We ran DFT (r2SCAN) on LaRh5Si2 (Immm) and found that its modulus of elasticity in shear is 67 GPa and its elastic modulus is 179 GPa.